According to DFT (PBE), the point defect Va_Si (q = 0) (site 4 of 4) in PbSi₄C₅ in R3m (30-atom simulation cell) has a mean outward shift of the defect site's first shell of neighbours of 0.273 Å and a largest shift of a host atom of 0.315 Å. According to DFT (r2SCAN), the point defect Va_C (q = 0) (site 3 of 3) in Si₅C₃ in P1 (32-atom simulation cell) has a mean outward shift of the defect site's first shell of neighbours of -0.225 Å and a largest shift of a host atom of 1.452 Å. At the DFT (PBE) level, a neutral Sn vacancy in Si2GeSn in R3m (52-atom cell) shows a mean outward shift of the defect site's first shell of neighbours of -0.542 Å and a largest shift of a host atom of 0.695 Å. At the DFT (PBEsol) level, the point defect Va_Fe (q = 0) (next to 8 Co and 6 Fe) in Fe₃Co₂Ni in P4/mmm (24-atom simulation cell) shows a mean outward shift of the defect site's first shell of neighbours of -0.027 Å and a largest shift of a host atom of 0.069 Å. At the DFT (LDA) level, the point defect Ge_Si (q = 0) (site 2 of 5) in GeSi₅N₈ in Pm (28-atom simulation cell) shows a mean outward shift of the defect site's first shell of neighbours of 0.074 Å and a largest shift of a host atom of 0.085 Å. At the DFT (PBE) level, the point defect Va_Ga (q = 0) (site 1 of 3) in Ga₃Al₂P₅ in Cm (30-atom simulation cell) shows a mean outward shift of the defect site's first shell of neighbours of -0.154 Å and a largest shift of a host atom of 0.166 Å. At the DFT (PBEsol) level, the point defect Va_In (q = 0) in InGaSe₂ in P4/mmm (32-atom simulation cell) shows a mean outward shift of the defect site's first shell of neighbours of 0.034 Å and a largest shift of a host atom of 0.054 Å. At the DFT (PBE) level, the point defect Va_Zn (q = 0) in Hg₂ZnS₃ in P3m1 (24-atom simulation cell) shows a mean outward shift of the defect site's first shell of neighbours of 0.016 Å and a largest shift of a host atom of 0.160 Å.